formula, space group, case, observed, functional, remark, result
Ti2PdNi3Al2, P-4m2, +1.5% shear strain between [001] and [100], -, PBEsol, -, lowest q = 0 optical phonon frequency ν_opt (minus sign if imaginary) 71.43 cm^-1
NiPt, "R-3m, no. 166", +0.75% biaxial strain parallel to (10-10), -, PBEsol+DMFT, -, maximum dynamically screened moment of a d shell in the paramagnetic state 0.530 μ_B; max. d-shell μ_inst 1.060 μ_B; QP mass enhancement 2.368
Pb3MgSe2Te2, "R3m, no. 160", in the Pb3CdSe2Te2 lattice, -, B3LYP, -, "calculated direct gap Eg,dir 1.496 eV"
AgInBr2I2, "P1, no. 1", -, -, evGW0@r2SCAN, -, calculated bandgap 4.2 eV
NbCrN, P4/nmm, -, -, OFR2, -, mean density of states in a window of roughly ±0.2 eV centred on EF 0.377 states/eV per atom
ScGaCO, "R-3m, no. 166", -, -, PBEsol, -, hole effective mass mh* harmonically averaged over directions 0.295 m_0; G_VRH 109.5 GPa; Hill Young's modulus EH 272.2 GPa; elastic stiffness constant C11 362.8 GPa; elastic stiffness constant C12 86.08 GPa
Nb11Os, Immm, -, -, HSE06, -, mean density of states in a window of roughly ±0.4 eV centred on EF 0.896 states/eV per atom
Cu2InAlO4, P2/m, -, -, PBEsol, -, calculated bandgap 1.1 eV
Y2H2SeS3, "Pm, no. 6", uniaxial [010] strain of -1.5%, -, rVV10, -, E(ε) − E(0) 1.141 meV/atom; uniaxial tensile stress (negative in compression) -1.106 GPa
LiAg2La3O6, C2/m, -, -, r2SCAN, -, volume per atom 19 Å^3/atom
Na2PbSnCl6, "R3, no. 146", -, -, PBEsol, doubtful, electron effective mass m* 1.02 m_0
RbBe2F5, "C2, no. 5", strained +3% in shear between [010] and [100], -, LDA, -, "calculated direct gap Eg,dir 6.910 eV"
AlBN2, "Pmn21, no. 31", at p = 8 GPa, -, r2SCAN, without LO-TO splitting, highest phonon wavenumber at q = 0 (without LO–TO splitting) 1024 cm^-1
RbOsF6, R-3m, -, -, r2SCAN+SOC, -, maximum spin magnetic moment on a single atom 2.215 μ_B; maximum magnitude of the site-projected orbital moment 0.100 μ_B
TiPb2S3Se3, "P3m1, no. 156", in the TiSn2S3Se3 lattice, -, rVV10, without LO-TO splitting, highest phonon wavenumber at q = 0 (without LO–TO splitting) 280 cm^-1
bct Si, I4/mmm, +0.75% uniaxial strain along [001], -, PBEsol, -, E(ε) − E(0) 0.607 meV/atom; uniaxial tensile stress (negative in compression) 1.222 GPa
ordered Zn0.5Cd0.5O, "P4/mmm, no. 123", uniaxial [001] strain of +1.2%, -, PBEsol, -, lowest q = 0 optical phonon frequency ν_opt (minus sign if imaginary) -119.6 cm^-1
H4SnNI3, "R3, no. 146", -, -, MACE-MPA-0 (machine-learned potential), -, G_VRH 3.86 GPa; Hill Young's modulus EH 10.17 GPa; elastic stiffness constant C11 17.67 GPa; elastic stiffness constant C12 10.82 GPa; elastic stiffness constant C13 4.88 GPa; elastic stiffness constant C33 11.72 GPa
La2CuAu, Amm2, -, -, r2SCAN, -, enthalpy of formation -0.5 eV atom⁻¹
NiCuGa2, "I-4m2, no. 119", -, -, PBEsol, -, elastic stiffness constant C13 103.2 GPa; elastic stiffness constant C33 217.0 GPa; elastic stiffness constant C44 46.32 GPa; Poisson's ratio from the Hill-averaged bulk and shear moduli 0.359; longitudinal sound velocity vl (polycrystalline) 4.848 km/s; vt (polycrystal) 2.273 km/s
GeTiO4, "Pmmm, no. 47", -, -, CAM-B3LYP, -, "calculated direct gap Eg,dir 6.275 eV"
Mg2Si, Fm-3m, "+3% biaxial strain in the (110) plane, other dimensions held", "unstrained Mg2Si (antifluorite, Fm-3m): band gap = 0.77 eV (0 K, indirect)", TASK, -, calculated bandgap 0.7 eV
RbKAlF5, "Pmmm, no. 47", -, -, PBEsol, -, electron effective mass m* 0.59 m_0
Ni3In2Se2, "R-3m, no. 166", -, -, PBEsol+DMFT, -, maximum dynamically screened moment of a d shell in the paramagnetic state 0.074 μ_B; max. d-shell μ_inst 0.981 μ_B; QP mass enhancement 1.306
Sc2S, "P-3m1, no. 164", -, -, HSE06, doubtful: it includes the strain energy of another functional's geometry, enthalpy of formation -1.4 eV atom⁻¹
ScGe2TaO6, "Amm2, no. 38", -, -, HSE06, -, calculated bandgap 4.0 eV
Ca3NbO4, "P2/c, no. 13", -, -, SevenNet-l3i5 (machine-learned potential), -, volume per atom 13 Å^3/atom
Ba2CaPbTe4, "P2/m, no. 10", -, -, r2SCAN+rVV10, -, volume per atom 38 Å^3/atom
Ti3Ru2Ir, "P4/mmm, no. 123", -, -, PBEsol, -, ρλ perpendicular to the c-axis 10.41 10⁻¹⁶ Ω m²; ρ0λ along c 20.86 10⁻¹⁶ Ω m²; Poisson's ratio from the Hill-averaged bulk and shear moduli 0.329; longitudinal sound velocity vl (polycrystalline) 5.862 km/s; vt (polycrystal) 2.959 km/s; Debye temperature ΘD from the average sound velocity 407.2 K
LaMn2Ga2, "I4/mmm, no. 139", -, -, MACE-MPA-0 (machine-learned potential), not the ground state, volume per atom 20 Å^3/atom
molybdenum monoarsenide, "P-6m2, no. 187", uniaxial [0001] strain of -2%, -, PBEsol, -, ρλ perpendicular to the c-axis 13.37 10⁻¹⁶ Ω m²; ρ0λ along c 9.934 10⁻¹⁶ Ω m²; E(ε) − E(0) 6.076 meV/atom; uniaxial tensile stress (negative in compression) -6.274 GPa
B5N2P2As, "R3m, no. 160", -, -, r2SCAN, without LO-TO splitting, highest phonon wavenumber at q = 0 (without LO–TO splitting) 1018 cm^-1